First-principles data

Compound	Space group	System	Method	Remark	Result
mercury(II) cyanamide (HgCN₂)	P2₁/c, monoclinic	-	r2SCAN+rVV10	-	EFG V_zz (Hg) -59.2 ×10²¹ V/m²; asymmetry parameter of the electric field gradient at Hg 0.12; magnitude of e²qQ/h at the Hg site 554 MHz; highest nuclear quadrupole resonance frequency of mercury 277 MHz; EFG V_zz (C) -4.00 ×10²¹ V/m²; asymmetry parameter of the electric field gradient at C 0.09
AlFe₂La	Pmma, orthorhombic	-	r2SCAN + SOC	-	magnetocrystalline anisotropy constant 0.047 MJ/m³; magnetocrystalline energy 0.011 meV per magnetic atom
CoIr	Pnma, orthorhombic	-	r²SCAN	-	magnitude of e²qQ/h at the Ir site 56.8 MHz; highest nuclear quadrupole resonance frequency of iridium 28.5 MHz
Bi2Sb2Te3Se3	R3m	electrons	r2SCAN + SOC	The undoped crystal's own electrons and holes change the coefficient by 10 μV/K or more up to 10¹⁹ per cm³ at 300 K, up to 10¹⁹ at 600 K and up to 10²⁰ at 900 K, and the second set's often at heavier doping and lower temperature too. Those values, of which some even have their sign reversed, hang on the gap, and on giving electrons and holes the same relaxation time. r2SCAN usually makes a gap too narrow. HSE06 gives these bands a gap of 0.06 eV	thermoelectric power at 600 K and a carrier density of 1e+18 cm⁻³ 45 uV/K; thermoelectric power at 600 K and a carrier density of 1e+19 cm⁻³ -18 uV/K
Ba2Sr6Au	Fm-3m	-	r²SCAN	-	spin polarization at the Fermi level -13 %
O₄VW	Cmcm, orthorhombic	-	r2SCAN+U	-	ΔH_f -2.33 eV/atom
ordered Hf₀.₇₅Ti₀.₂₅O₂	I4̄2m, tetragonal	-	r²SCAN	-	effective mass of the hole polaron 5.0 mₑ
molybdic oxide (MoO₃)	Pna2₁, orthorhombic	Nb-for-Mo substitution (Nb_Mo), optimal growth conditions for forming the defect	r2SCAN with HSE06 band edges	-	ΔE_f(q = +3) with the Fermi energy at the VBM -2.05 eV; ΔE_f(q = +2) with the Fermi energy at the VBM -1.10 eV; ΔE_f(q = 0) with the Fermi energy at the VBM 2.11 eV; ΔE_f(q = -1) with the Fermi energy at the VBM 2.98 eV